zincblende GaP, Si–O defect pair (Si$_{\mathrm{Ga}}$–O$_{\mathrm{P}}$), charge +1, spin 1/2, about Cs symmetry, nucleus: Ga with 4 P at 2.36 to 2.37 Å, 3.78 Å from the atom with the most spin, mean of 2 alike; HSE06 hybrid DFT (remark: this charge is never the stable one; the isotropic part lacks core polarization); ⁶⁹Ga A-tensor eigenvalue of least magnitude: 68.6 MHz; ⁶⁹Ga A-tensor eigenvalue of intermediate magnitude: 69.9 MHz; ⁶⁹Ga principal hyperfine coupling constant (largest in magnitude): 80.2 MHz
beta-Ga2O3 (space group C2/m, monoclinic), Tc atom occupying a Ga lattice site, charge +2, spin 1, on the Ga site with 6 O at a mean 2.00 Å, about C1 symmetry, nucleus: Ga with 4 O at 1.81 to 1.91 Å, 3.41 Å from the atom with the most spin; HSE06 hybrid DFT (remark: the isotropic part lacks core polarization); ⁶⁹Ga A-tensor eigenvalue of least magnitude: 10.9 MHz; ⁶⁹Ga A-tensor eigenvalue of intermediate magnitude: 11.0 MHz; ⁶⁹Ga principal hyperfine coupling constant (largest in magnitude): 16.0 MHz
wurtzite GaN, Ga–B defect pair (Ga$_{\mathrm{i}}$–B$_{\mathrm{Ga}}$), charge 0, spin 1/2, about Cs symmetry, nucleus: Ga with 3 N at 1.94 to 1.95 Å and 1 B at 2.00 Å, 2.99 Å from the atom with the most spin; HSE06 hybrid DFT (remark: the isotropic part lacks core polarization); ⁶⁹Ga A-tensor eigenvalue of least magnitude: 659 MHz; ⁶⁹Ga A-tensor eigenvalue of intermediate magnitude: 660 MHz; ⁶⁹Ga principal hyperfine coupling constant (largest in magnitude): 797 MHz